DFT results

r²SCAN+rVV10 gives AuBi2 (space group Fm-3m) an unscreened free-carrier plasma energy ħω_p of 6.79 eV, a lowest plasmon excitation energy of 11.65 eV, a plasmonic quality factor −ε_1/ε_2 at 633 nm of 0.07, a solar absorptance of an opaque sample of 32 %, a fraction of daylight transmitted by a 10-nm-thick film of 12 % and an absorptive part ε_2 of the interband dielectric function averaged from 800 to 2500 nm of 20.

r²SCAN predicts that Ca2La3Ni2 (space group C2/m) has an unscreened free-carrier plasma energy ħω_p of 2.22 eV, a minimum unscreened plasma energy over polarizations of 1.74 eV, a lowest plasmon excitation energy of 10.44 eV, a plasmonic quality factor −ε_1/ε_2 at 633 nm of 0.37, a solar absorptance of an opaque sample of 39 % and a fraction of daylight transmitted by a 10-nm-thick film of 30 %.

r²SCAN predicts that Nb2PdSn (space group Immm) has an unscreened free-carrier plasma energy ħω_p of 5.27 eV, a minimum unscreened plasma energy over polarizations of 3.39 eV, a lowest plasmon excitation energy of 19.83 eV, a solar absorptance of an opaque sample of 40 %, a fraction of daylight transmitted by a 10-nm-thick film of 20 % and a spectral extent of optical hyperbolicity of 0.00 eV.

r²SCAN predicts that Ca3Zn9Al2 (space group No. 71) has an unscreened free-carrier plasma energy ħω_p of 4.72 eV, a minimum unscreened plasma energy over polarizations of 4.16 eV, a lowest plasmon excitation energy of 12.13 eV, a plasmonic quality factor −ε_1/ε_2 at 633 nm of 0.63, a solar absorptance of an opaque sample of 30 % and a fraction of daylight transmitted by a 10-nm-thick film of 21 %.

r²SCAN predicts that V4Cr3 (space group No. 166) has an unscreened free-carrier plasma energy ħω_p of 4.62 eV, a minimum unscreened plasma energy over polarizations of 4.40 eV, a lowest plasmon excitation energy of 10.30 eV, a plasmonic quality factor −ε_1/ε_2 at 633 nm of 0.01, a solar absorptance of an opaque sample of 37 % and a fraction of daylight transmitted by a 10-nm-thick film of 14 %.

r²SCAN gives La6Pt2In (space group No. 12) an unscreened free-carrier plasma energy ħω_p of 2.59 eV, a minimum unscreened plasma energy over polarizations of 2.41 eV, a lowest plasmon excitation energy of 11.20 eV, a plasmonic quality factor −ε_1/ε_2 at 633 nm of 0.24, a solar absorptance of an opaque sample of 38 % and a fraction of daylight transmitted by a 10-nm-thick film of 23 %.

r²SCAN predicts that La3NiIn11 (space group No. 123) has an unscreened free-carrier plasma energy ħω_p of 4.48 eV, a minimum unscreened plasma energy over polarizations of 3.15 eV, a lowest plasmon excitation energy of 11.98 eV, a plasmonic quality factor −ε_1/ε_2 at 633 nm of 0.59, a solar absorptance of an opaque sample of 30 % and a fraction of daylight transmitted by a 10-nm-thick film of 20 %.

r²SCAN gives Mg6In5Bi (space group No. 71) an unscreened free-carrier plasma energy ħω_p of 7.63 eV, a minimum unscreened plasma energy over polarizations of 7.12 eV, a lowest plasmon excitation energy of 11.58 eV, a plasmonic quality factor −ε_1/ε_2 at 633 nm of 1.1, a solar absorptance of an opaque sample of 18 % and a fraction of daylight transmitted by a 10-nm-thick film of 17 %.

r²SCAN predicts that YPt2In5 (space group Immm) has an unscreened free-carrier plasma energy ħω_p of 4.43 eV, a minimum unscreened plasma energy over polarizations of 3.96 eV, a lowest plasmon excitation energy of 12.56 eV, a plasmonic quality factor −ε_1/ε_2 at 633 nm of 0.10, a solar absorptance of an opaque sample of 37 % and a fraction of daylight transmitted by a 10-nm-thick film of 15 %.

r²SCAN predicts that Sc2Ru3Sn (space group Cmmm) has an unscreened free-carrier plasma energy ħω_p of 4.86 eV, a minimum unscreened plasma energy over polarizations of 4.53 eV, a lowest plasmon excitation energy of 11.70 eV, a solar absorptance of an opaque sample of 48 %, a fraction of daylight transmitted by a 10-nm-thick film of 29 % and a spectral extent of optical hyperbolicity of 0.00 eV.

r²SCAN gives Zr2Pd2Zn3 (space group No. 12) an unscreened free-carrier plasma energy ħω_p of 3.80 eV, a minimum unscreened plasma energy over polarizations of 3.25 eV, a lowest plasmon excitation energy of 13.56 eV, a plasmonic quality factor −ε_1/ε_2 at 633 nm of 0.26, a solar absorptance of an opaque sample of 41 % and a fraction of daylight transmitted by a 10-nm-thick film of 28 %.

r²SCAN predicts that Hf2ZnGa (space group Amm2) has an unscreened free-carrier plasma energy ħω_p of 4.91 eV, a minimum unscreened plasma energy over polarizations of 3.98 eV, a lowest plasmon excitation energy of 16.67 eV, a solar absorptance of an opaque sample of 47 %, a fraction of daylight transmitted by a 10-nm-thick film of 37 % and a spectral extent of optical hyperbolicity of 0.00 eV.

r²SCAN gives Sc3Ge7 (space group No. 65) an unscreened free-carrier plasma energy ħω_p of 4.62 eV, a minimum unscreened plasma energy over polarizations of 3.18 eV, a lowest plasmon excitation energy of 17.23 eV, a plasmonic quality factor −ε_1/ε_2 at 633 nm of 0.33, a solar absorptance of an opaque sample of 32 % and a fraction of daylight transmitted by a 10-nm-thick film of 15 %.

r²SCAN predicts that TaAlGe (space group No. 15) has an unscreened free-carrier plasma energy ħω_p of 4.47 eV, a minimum unscreened plasma energy over polarizations of 4.36 eV, a lowest plasmon excitation energy of 18.99 eV, a solar absorptance of an opaque sample of 49 %, a fraction of daylight transmitted by a 10-nm-thick film of 23 % and a spectral extent of optical hyperbolicity of 0.00 eV.

r²SCAN gives LaYIr2B2N2 (space group No. 99) an unscreened free-carrier plasma energy ħω_p of 2.96 eV, a minimum unscreened plasma energy over polarizations of 2.85 eV, a lowest plasmon excitation energy of 17.08 eV, a solar absorptance of an opaque sample of 57 %, a fraction of daylight transmitted by a 10-nm-thick film of 45 % and a spectral extent of optical hyperbolicity of 0.00 eV.

r²SCAN predicts that Sc2ZrNiAu2Al3 (space group No. 38) has an unscreened free-carrier plasma energy ħω_p of 3.29 eV, a minimum unscreened plasma energy over polarizations of 2.46 eV, a lowest plasmon excitation energy of 14.00 eV, a plasmonic quality factor −ε_1/ε_2 at 633 nm of 0.01, a solar absorptance of an opaque sample of 43 % and a fraction of daylight transmitted by a 10-nm-thick film of 25 %.

r²SCAN gives LaIrSn2 (space group Immm) an unscreened free-carrier plasma energy ħω_p of 2.76 eV, a minimum unscreened plasma energy over polarizations of 1.75 eV, a lowest plasmon excitation energy of 13.93 eV, a solar absorptance of an opaque sample of 51 %, a fraction of daylight transmitted by a 10-nm-thick film of 28 % and a spectral extent of optical hyperbolicity of 0.00 eV.

r²SCAN+rVV10 predicts that Pr4As3 (space group No. 220) has an unscreened free-carrier plasma energy ħω_p of 2.45 eV, a lowest plasmon excitation energy of 14.85 eV, a solar absorptance of an opaque sample of 56 %, a fraction of daylight transmitted by a 10-nm-thick film of 41 % and an absorptive part ε_2 of the interband dielectric function averaged from 800 to 2500 nm of 18.

r²SCAN gives CaLaAu2 (space group Fm-3m) an unscreened free-carrier plasma energy ħω_p of 5.15 eV, a lowest plasmon excitation energy of 10.92 eV, a plasmonic quality factor −ε_1/ε_2 at 633 nm of 0.98, a solar absorptance of an opaque sample of 38 %, a fraction of daylight transmitted by a 10-nm-thick film of 55 % and an absorptive part ε_2 of the interband dielectric function averaged from 800 to 2500 nm of 25.

r²SCAN gives Sc2Rh3Ir3 (space group No. 47) an unscreened free-carrier plasma energy ħω_p of 5.44 eV, a minimum unscreened plasma energy over polarizations of 5.15 eV, a lowest plasmon excitation energy of 11.96 eV, a plasmonic quality factor −ε_1/ε_2 at 633 nm of 0.76, a solar absorptance of an opaque sample of 29 % and a fraction of daylight transmitted by a 10-nm-thick film of 19 %.

r²SCAN predicts that Hf2Cu2Sn (space group No. 65) has an unscreened free-carrier plasma energy ħω_p of 4.16 eV, a minimum unscreened plasma energy over polarizations of 3.56 eV, a lowest plasmon excitation energy of 16.14 eV, a solar absorptance of an opaque sample of 45 %, a fraction of daylight transmitted by a 10-nm-thick film of 23 % and a spectral extent of optical hyperbolicity of 0.00 eV.

r²SCAN predicts that Ba3Pt3Ga8 (space group No. 71) has an unscreened free-carrier plasma energy ħω_p of 3.34 eV, a minimum unscreened plasma energy over polarizations of 2.94 eV, a lowest plasmon excitation energy of 12.17 eV, a solar absorptance of an opaque sample of 45 %, a fraction of daylight transmitted by a 10-nm-thick film of 23 % and a spectral extent of optical hyperbolicity of 0.00 eV.

r²SCAN+rVV10 gives Y2SnAs (space group No. 63) an unscreened free-carrier plasma energy ħω_p of 2.79 eV, a minimum unscreened plasma energy over polarizations of 2.19 eV, a lowest plasmon excitation energy of 15.12 eV, a solar absorptance of an opaque sample of 59 %, a fraction of daylight transmitted by a 10-nm-thick film of 35 % and a spectral extent of optical hyperbolicity of 0.00 eV.

r²SCAN+rVV10 predicts that SrSnSb (space group No. 129) has an unscreened free-carrier plasma energy ħω_p of 3.77 eV, a minimum unscreened plasma energy over polarizations of 2.30 eV, a lowest plasmon excitation energy of 13.06 eV, a solar absorptance of an opaque sample of 56 %, a fraction of daylight transmitted by a 10-nm-thick film of 39 % and a spectral extent of optical hyperbolicity of 0.17 eV.